[r2SCAN with HSE06 band edges] BaAs2O6 in C2/c, As vacancy, atomic position 4e: 0, 0.69, 0.25: N_unpaired (q = +1) = 0.00, N_unpaired (q = 0) = 1, N_unpaired (q = -1) = 2, N_unpaired (q = -2) = 1, N_unpaired (q = -3) = 0.00, N_unpaired (q = -4) = 1
[r2SCAN with HSE06 band edges] Bi2PdZrO6 (bismuth palladium zirconium oxide) in C2, O self-interstitial (remark: further charges may be stable): N_unpaired (q = 0) = 0.00, N_unpaired (q = -1) = 1, N_unpaired (q = -2) = 0.00
[r2SCAN+rVV10 with HSE06 band edges] 4H-tin(IV) sulfide, P-for-S substitution, crystallographic site 2a located at 0, 0, 0.12 (remark: further charges may be stable): N_unpaired (q = +3) = 0.00, N_unpaired (q = 0) = 1, N_unpaired (q = -1) = 0.00
[r2SCAN with HSE06 band edges] MgS (magnesium sulphide) in R3m, N-for-S substitution, crystallographic site 3a located at 0, 0, 0.08: N_unpaired (q = +3) = 0.00, N_unpaired (q = +2) = 1, N_unpaired (q = +1) = 0.00, N_unpaired (q = 0) = 1, N_unpaired (q = -1) = 0.00
[r2SCAN with HSE06 band edges] ordered Mg0.5Zn0.5O in Pmc21, Li-for-Zn substitution (remark: further charges may be stable): N_unpaired (q = 0) = 1, N_unpaired (q = -1) = 0.00
[r2SCAN with HSE06 band edges] BaZn3V2O8(OH)2 in R-3m, vanadium vacancy (remark: By its imaginary polar vibration the perfect crystal would distort at 0 K, and these numbers are for the undistorted form): N_unpaired (q = -5) = 0.00
[r2SCAN+rVV10 with HSE06 band edges] stannite Ag2CdGeSe4 in I-42m, Cd on Ge's site: N_unpaired (q = 0) = 2, N_unpaired (q = -1) = 1, N_unpaired (q = -2) = 0.00
[r2SCAN with HSE06 band edges] ScInF4 (scandium indium fluoride) in C2/c, F self-interstitial: N_unpaired (q = +1) = 0.00, N_unpaired (q = 0) = 1, N_unpaired (q = -1) = 0.00
[r2SCAN with HSE06 band edges] YF3 (yttrium trifluoride) in P63/m, O-for-F substitution: N_unpaired (q = +2) = 1, N_unpaired (q = +1) = 0.00, N_unpaired (q = 0) = 1, N_unpaired (q = -1) = 0.00
[r2SCAN with HSE06 band edges] YScO2Se in P21/m, Sc vacancy: N_unpaired (q = -2) = 1, N_unpaired (q = -3) = 0.00
[r2SCAN with HSE06 band edges] NdPS in Pnma, As-for-S substitution, Wyck. 4c, x/a = 0.48, y/b = 0.25, z/c = 0.69: N_unpaired (q = +1) = 0.00, N_unpaired (q = 0) = 1, N_unpaired (q = -1) = 0.00
[r2SCAN with HSE06 band edges] CaMg2As2 in P-3m1, C on As's site (remark: further charges may be stable): N_unpaired (q = 0) = 1, N_unpaired (q = -1) = 0.00
[r2SCAN with HSE06 band edges] CaFe2O4-type magnesium aluminum oxide, Al self-interstitial (remark: further charges may be stable): N_unpaired (q = +3) = 0.00, N_unpaired (q = +2) = 1, N_unpaired (q = +1) = 0.00
[r2SCAN with HSE06 band edges] wurtzite GaN in P63mc, interstitial Ti (remark: further charges may be stable): N_unpaired (q = +4) = 0.00, N_unpaired (q = +3) = 1, N_unpaired (q = +2) = 2
[r2SCAN+rVV10 with HSE06 band edges] ordered Mg0.75Zn0.25Te in P-43m, Te self-interstitial: N_unpaired (q = +2) = 0.00, N_unpaired (q = +1) = 1, N_unpaired (q = 0) = 0.00, N_unpaired (q = -2) = 0.00
[r2SCAN with HSE06 band edges] ordered CaMgGe0.5Si0.5 in P4mm, Ni-for-Mg substitution: N_unpaired (q = 0) = 2, N_unpaired (q = -1) = 1, N_unpaired (q = -2) = 0.00
[r2SCAN with HSE06 band edges] BaZn2(PO4)2 in P21/c, Mn-for-Zn substitution, atomic position 4e: 0.43, 0.07, 0.71: N_unpaired (q = +2) = 3, N_unpaired (q = +1) = 4, N_unpaired (q = 0) = 5
[r2SCAN with HSE06 band edges] AgPO3 (silver(I) metaphosphate) in P21/c, Eu-for-Ag substitution (remark: further charges may be stable): N_unpaired (q = +2) = 6, N_unpaired (q = +1) = 7, N_unpaired (q = 0) = 8
[r2SCAN+rVV10 with HSE06 band edges] h-boron nitride in P63/mmc, O-for-N substitution (remark: further charges may be stable; The perfect crystal gains by a distortion that a defect or a carrier set off in another calculation, so it is probably unstable at 0 K, and these numbers are for the undistorted form): N_unpaired (q = +1) = 0.00, N_unpaired (q = 0) = 1
[r2SCAN with HSE06 band edges] weberite-type Y3TaO7 in C2221, antisite Ta on the Y sublattice, Wyck. 8c, x/a = 0.23, y/b = 0.27, z/c = 0.26 (remark: further charges may be stable): N_unpaired (q = +2) = 0.00, N_unpaired (q = 0) = 0.00, N_unpaired (q = -3) = 1, N_unpaired (q = -4) = 0.00
[r2SCAN+rVV10 with HSE06 band edges] HfI4 (hafnium(IV) iodide) in C2/c, interstitial Li atom (remark: further charges may be stable): N_unpaired (q = +1) = 0.00, N_unpaired (q = 0) = 1
[r2SCAN with HSE06 band edges] TiSn3O8 (titanium tin oxide) in Immm, interstitial H atom (remark: further charges may be stable): N_unpaired (q = +1) = 0.00, N_unpaired (q = 0) = 1
[r2SCAN with HSE06 band edges] norsethite barium magnesium carbonate in R-3c, Cl-for-O substitution (remark: further charges may be stable): N_unpaired (q = +1) = 0.00, N_unpaired (q = 0) = 1, N_unpaired (q = -1) = 0.00
[r2SCAN with HSE06 band edges] ordered BaHf0.5Ti0.5O3 in P4mm, Fe-for-Hf substitution: N_unpaired (q = +2) = 4, N_unpaired (q = +1) = 3, N_unpaired (q = 0) = 4, N_unpaired (q = -1) = 5, N_unpaired (q = -2) = 4
[r2SCAN+rVV10 with HSE06 band edges] Ta2Sb2S7 in Imm2, As-for-S substitution, 4d site at (0, 0.31, 0.18): N_unpaired (q = 0) = 1, N_unpaired (q = -1) = 0.00
[r2SCAN with HSE06 band edges] ordered AgAlTe0.5S1.5 in C2, S vacancy, Wyck. 4c, x/a = 0.25, y/b = 0.29, z/c = 0.7: N_unpaired (q = +2) = 0.00, N_unpaired (q = 0) = 0.00, N_unpaired (q = -1) = 1
[r2SCAN+rVV10 with HSE06 band edges] zinc-blende indium(III) phosphide in F-43m, Cu-for-In substitution (remark: further charges may be stable): N_unpaired (q = -1) = 1, N_unpaired (q = -2) = 0.00
[r2SCAN with HSE06 band edges] Ca2Ge3O8 in C2/m, Ge vacancy, 4h position, fractional coordinates 0, 0.26, 0.5: N_unpaired (q = -4) = 0.00
[r2SCAN with HSE06 band edges] cubic hafnium vanadate in Pa-3, F-for-O substitution, on the 24d position, fractional coordinates 0.06, 0.7, 0.41 (remark: further charges may be stable): N_unpaired (q = +1) = 0.00, N_unpaired (q = 0) = 1
[r2SCAN with HSE06 band edges] LiSbF6 (lithium hexafluoroantimonate(V)) in R-3, Si-for-Sb substitution: N_unpaired (q = +1) = 0.00, N_unpaired (q = 0) = 1, N_unpaired (q = -1) = 0.00
[r2SCAN with HSE06 band edges] Al6C3N2 in R-3m, antisite N on the Al sublattice, Wyck. 6c, x/a = 0, y/b = 0, z/c = 0.19 (remark: further charges may be stable): N_unpaired (q = +1) = 1
[r2SCAN+rVV10 with HSE06 band edges] Ca2BiF in P21/c, Sn on Bi's site (remark: further charges may be stable): N_unpaired (q = 0) = 1, N_unpaired (q = -1) = 0.00